First-principles data

| compound | symmetry | case | theory | isotropic ¹³C hyperfine coupling a [MHz] | axial ¹³C hyperfine coupling b (A∥ = a + 2b) [MHz] | net spin on the atom (in its Voronoi cell) [electrons] |
|---|---|---|---|---|---|---|
| 4H-SiC | - | W-for-Si substitution, 4H polytype, charge 0, spin 1, on the quasi-cubic site of Si, about C3v symmetry, nucleus: C with 4 Si at 1.88 to 1.89 Å, 4.34 Å from the atom with the most spin, mean of 6 alike | PBEsol on HSE06 geometries | 2.97 | 0.35 | 0.006 |
| C | Fd$\bar{3}$m | nitrogen-vacancy (NV) center (V$_\text{C}$–N$_\text{C}$), charge -2, spin 1/2, about Cs symmetry, nucleus: C with 4 C at 1.53 to 1.55 Å, 2.45 Å from the atom with the most spin, mean of 2 alike, the lower in isotropic coupling's size of 2 such | PBEsol on HSE06 geometries | 20.6 | 2.44 | 0.020 |